Ru(0001) (clean surface), C atom (in CH3; bonded to 3 H, and to 3 Ru of the surface) of reacted AlMe2(OiPr) (split into C4H10AlO (on Ru) and CH3 (on Ru)), adsorption density 0.99 nm⁻² | r²SCAN on r²SCAN+rVV10 geometries (remark: other products may be lower) | net Bader charge of the carbon atom in the ground state: -0.38 e | atoms-in-molecules (AIM) charge on C with the core vacancy present and its charge counted: -1.21 e | adsorbate's uptake of Bader electrons in response to core ionisation (overstates the charge transfer): 0.70
α-cristobalite SiO2(101) with 4.9 single silanols per nm², etch step (*O)SiF3 + NH3(g) → *OH + SiF3(NH2)(g) (NH3 breaking the last Si-O back bond; once the site has reacted with 2 HF), 1.63 nm² cell | transition-state theory on HSE06-D3(BJ)//r²SCAN+rVV10 with a CCSD(T) cluster correction (remark: r2SCAN+rVV10 missed its lab check on barriers; a higher saddle may lie on the way; a lower path may exist) | decadic logarithm of the barrier-crossing frequency per vacant site in s⁻¹ from the gas at 1 Torr and 25 °C: -13.9 | decadic logarithm of the barrier-crossing frequency per vacant site in s⁻¹ from the gas at 1 Torr and 250 °C: -7.3 | decadic logarithm of the barrier-crossing frequency per vacant site in s⁻¹ from the gas at 1 Torr and 600 °C: -3.7 | log10 of the rate constant in s⁻¹ for reaction from the adsorbed state at 25 °C: -13.4 | log10 of the rate constant in s⁻¹ for reaction from the adsorbed state at 250 °C: -1.9 | log10 of the rate constant in s⁻¹ for reaction from the adsorbed state at 600 °C: 4.2
Ge (germanium), Sn-vacancy complex (VGe–SnGe), at the measured lattice, charge -2, atom: Sn with 6 Ge at 2.84 to 2.85 Å, part of the defect | DFT-r2SCAN | net Bader charge on Sn in the ground state: 0.57 e
the gas-phase ion-pair formation e⁻ + YH(NHMe)2 → YH(NHMe)⁻ + NHMe⁺ (rearranged) + e⁻ | B2GP-PLYP-D3(BJ)//ωB97X-D3(BJ) (remark: not checked against measurements) | Eth (thermochemical, 0 K): 9.12 eV
hydroxylated rutile SnO2(110), with 4.7 terminal OH and 4.7 bridging OH per nm², after replacing 2.3 OH per nm² by Cl, in-plane supercell area: 1.29 nm2 | r²SCAN+rVV10 (remark: sensitive to the slab's thickness) | number of severed backbonds in the slab cell: 0.0
amorphous HfO2 with 6.7 OH per nm², surface O atom (bonded to H and Hf, and to C of the adsorbate; donating an H bond to O; 0.4 Å below the adsorbate-free surface's top heavy atom) beside intact adsorbed MeCHO, coverage 0.84 per nm² | PBEsol ΔSCF on r²SCAN+rVV10 geometries (remark: its lab check passed, but had no case like this; one small patch, and a learned potential made the glass; a bond of the surface opens) | O 1s BE (vs. E_vac of the adsorbate-free surface, one-point calibration to experiment): 537.49 eV | O 1s BE shift from the substrate signal: 2.98 eV
gaseous BH2(NH2) | PBE0-D3(BJ) | B-L bond length (L bound through H): 1.196 Å | B-L bond length (L bound through N): 1.385 Å | intrinsic atomic orbital charge on the central B: 0.01 e | Bader charge of the central B atom: 2.00 e
fluorinated bixbyite In2O3(111), with 3.4 bridging F per nm², after adsorbing 2.3 HF per nm², 1.78 nm² cell | r²SCAN+rVV10 (remark: a rebuilt layer, which a real surface needn't reach) | Q_Bader (mean, before modification) of surface In that ends up bonded to 1 added F: 1.95 e | mean net atomic charge (Bader) after modification, surface In with 1 added F neighbours: 2.01 e | average length of intact back bonds to F and O before modification, for surface In that bonds to 1 added F: 2.200 Å | average length of intact back bonds to F and O after modification, for surface In bonded to 1 added F: 2.204 Å
a-Si3N4 with an areal density of 4.3 per nm² for NH2 and 4.3 per nm² for NH, reaction N-[C3H7Cl2Si]* + Hf(NMe2)4 → N-Hf(NMe2)3* + [C3H7Cl2Si]NMe2 (Hf(NMe2)4 = tetrakis(dimethylamido)hafnium) at a full inhibitor layer of trichloro(propyl)silane (bound by Si(nPr)Cl3 + H* → SiC3H7Cl2* + HCl; 2.6 per nm²), less one molecule per cell,, 1.16 nm² periodic slab model | optB88-vdW//r²SCAN+rVV10 (remark: not checked against measurements; a higher saddle may lie on the way; from a constrained structure, not a true saddle; its edge-sharing tetrahedra may be unusually reactive; one patch of a glass that a learned potential made; the slab has a lower form) | transition-state energy referenced to the reactants at infinite separation: 2.05 eV | ETS − EIS, with the adsorbed state as initial state (IS): 2.92 eV
the aqueous equilibrium [NbO(OH)4(H2O)]⁻ + C2H2O4 ⇌ [NbO(C2O4)(OH)2(H2O)]⁻ + 2 H2O, ligand, in any protonation state: oxalate | ωB97M-V/C-PCM//B3LYP-D4 with no outer waters (remark: not checked against measurements, and ωB97M-V/SMD's mean absolute error on binding constants is 8.1 log units) | log Keq at 25 °C: 19.7
ZrO2 in the polar orthorhombic Pca2_1 phase, (101) film, +1% biaxial strain, single domain, axis 1 = long axis, axis 3 ∥ P (fluorite reference) | DFT (LDA) (remark: not checked against measurements) | out-of-plane d33,f of a substrate-clamped film: -2.81 pm/V
Mo(OH)Cl2 adsorbed on Mo/N-terminated β-Mo2N(001) | rev-vdW-DF2 (remark: some starts fell apart, so it may be short-lived) | shortest bond from adsorbate Mo to surface Mo: 2.32 Å | shortest interfacial Cl–Mo bond, adsorbate Cl to surface Mo: 2.46 Å | shortest interfacial O–Mo bond, adsorbate O to surface Mo: 2.12 Å | longest Mo-Cl bond length in the adsorbate: 2.81 Å | d_Mo–O of the adsorbed species: 2.05 Å | d_O–H of the adsorbed species: 0.98 Å
the aqueous cleavage of the Si-N bond of SiH(NH2)2-NHSiH3 (a cluster model of hydrogen-rich nitride or polysilazane) by water, 3 further explicit waters, in pure water, associative path | ωB97M-V/SMD//B3LYP-D4 (remark: this method missed its lab check) | electronic complexation energy (reactant complex minus separated reactants): -40.8 kJ/mol | electronic energy of the Si–O bond-forming first transition state with respect to the separated reactants: 28.4 kJ/mol | ΔE_elec of the first intermediate (adduct) vs. separated reactants: -74.9 kJ/mol | Eel(TS2, H transfer) − Eel(separated reactants): -26.0 kJ/mol | Eel(INT2, adduct) − Eel(separated reactants): -36.3 kJ/mol | electronic energy of TS3 (H transfer) relative to the separated reactants: -30.2 kJ/mol
a-In–Ga–Zn–O with cation ratio In:Ga:Zn = 1:1:4, O atom (neighbours Zn at 1.93 Å (which has 2 O), Zn at 2.05 Å (4 O), In at 2.14 Å (5 O), In at 2.15 Å (5 O); 3.14 Å from the defect) at an O vacancy (charge 0; the missing O was bonded to 1 In and 3 Zn; nearest metals Zn at 1.5 Å, Zn at 1.7 Å, Zn at 1.8 Å, In at 2.3 Å and Zn at 3.3 Å) | HSE06 on r²SCAN geometries (remark: such values missed their lab check; a learned potential made the glass) | NQCC C_Q for ¹⁷O: -3.31 MHz | quadrupolar asymmetry: 0.55
gaseous AlH3(py), name: trihydrido(pyridine)aluminium | binary-encounter-Bethe (BEB) theory on Hartree-Fock orbitals with an ωB97M-V threshold (remark: not checked against measurements) | electron-impact ionisation rate coefficient for Maxwellian electrons at kT = 2 eV: 5.2e-16 m³/s | electron-impact ionisation rate coefficient for Maxwellian electrons at kT = 3 eV: 3.9e-15 m³/s | electron-impact ionisation rate coefficient for Maxwellian electrons at kT = 5 eV: 2.4e-14 m³/s | electron-impact ionisation rate coefficient for Maxwellian electrons at kT = 10 eV: 1.2e-13 m³/s
amorphous HfO2 on monolayer MoS2, Hf atom (bonded to 5 O at 1.99 to 2.13 Å; 2.1 Å into the amorphous HfO2 from the interface) in a stack | HSE06 on HSE06+D3(BJ) geometries (remark: one small model of the interface) | q_Hf (IAO, ground state): 1.54 e